r²SCAN predicts that Tl$_{2}$PbMo$_{2}$O$_{8}$ (R$\bar{3}$m) has a total magnetic moment per atom of 0.00 μB per atom.
r2SCAN+U predicts that Rb$_{2}$TlMgF$_{6}$ (Fm$\bar{3}$m) has a total magnetic moment per atom of 0.00 μB per atom.
r²SCAN gives La$_{12}$Ni$_{5}$Sn$_{2}$ (Imm2) a total magnetic moment per atom of 0.00 μB per atom.
r2SCAN+U gives Rb$_{4}$Fe$_{3}$F$_{13}$ (P2/m) a total magnetic moment per atom of 0.00 μB per atom.
r²SCAN predicts that CuPS (Pnma) has a total magnetic moment per atom of 0.00 μB per atom.
r2SCAN+rVV10 predicts that Ga(OH)F$_{2}$ (P1) has a total magnetic moment per atom of 0.00 μB per atom.
r²SCAN gives LuIrZnGe (F$\bar{4}$3m) a total magnetic moment per atom of 0.00 μB per atom.
r2SCAN+U gives Nd$_{2}$CoMnO$_{6}$ (P2$_{1}$/m) (remark: 4f moments left out) a total magnetic moment per atom of 0.60 μB per atom.
r2SCAN+U gives Li$_{3}$NiF$_{6}$ (C2/m) (remark: the magnetic order is undecided) a total magnetic moment per atom of 0.10 μB per atom.
r2SCAN+rVV10 gives CsNb$_{2}$I$_{7}$ (Fdd2) a total magnetic moment per atom of 0.00 μB per atom.
r²SCAN gives Mn$_{2}$Ni$_{4}$GaSi (R$\bar{3}$m) a total magnetic moment per atom of 1.11 μB per atom.
HSE06 gives Ba$_{2}$PbTeO$_{6}$ (C2/m) a total magnetic moment per atom of 0.00 μB per atom.
r²SCAN predicts that Ca$_{3}$Lu$_{5}$Ni$_{4}$Ge$_{12}$ (Pmmm) has a total magnetic moment per atom of 0.00 μB per atom.
r²SCAN predicts that Sc$_{3}$OsC$_{4}$ (Immm) has a total magnetic moment per atom of 0.00 μB per atom.
r2SCAN+U gives Cr$_{2}$VF$_{6}$ (P2$_{1}$/c) a total magnetic moment per atom of 1.22 μB per atom.
r²SCAN predicts that CdMnRhO4 (Imma) has a total magnetic moment per atom of 0.00 μB per atom.
r²SCAN predicts that NaLiBe$_{2}$N$_{2}$ (Aea2) has a total magnetic moment per atom of 0.00 μB per atom.
PBE predicts that LiMgPtP (F$\bar{4}$3m) has a total magnetic moment per atom of 0.00 μB per atom.
r²SCAN gives TlGaO$_{2}$ (P4$_{1}$2$_{1}$2) a total magnetic moment per atom of 0.00 μB per atom.
r²SCAN gives AgLaS (P4/nmm) a total magnetic moment per atom of 0.00 μB per atom.
PBE predicts that FeAsO$_{4}$ (I$\bar{4}$) has a total magnetic moment per atom of 0.00 μB per atom.
vdW-DF-cx gives Zr$_{2}$NTe$_{2}$ (P$\bar{3}$m1) a total magnetic moment per atom of 0.00 μB per atom.
r²SCAN predicts that La2ThAl3 (P63/mmc) has a total magnetic moment per atom of 0.00 μB per atom.
r²SCAN predicts that TlBr$_{3}$ (I4$_{1}$32) has a total magnetic moment per atom of 0.00 μB per atom.